First-principles data

4H-SiC (P63mc), Pt on C's site, 4H polytype, quasi-cubic (k) C site, neutral, 1e20 defects/cm³, averaged over directions
functional: PBEsol (partly with r2SCAN force constants) + T-matrix and Boltzmann transport
remark: the same calculation in r2SCAN missed its lab check; from a small supercell, whose images affect the defect strongly
lattice thermal conductivity reduction at 300 K: 75 %
thermal resistivity increment ΔW (300 K): 7.1 m K/kW

rock salt MgO, As_Mg, 1E20 defects/cc, defect charge +1, free-carrier scattering off
functional: HSE06 (partly with r2SCAN force constants) + T-matrix and Boltzmann transport
remark: the same calculation in r2SCAN missed its lab check on dopants that give free carriers; the defect's scattering is probably a little low
lattice thermal conductivity reduction at 300 K: 19 %
thermal resistivity increment ΔW (300 K): 4.3 m K/kW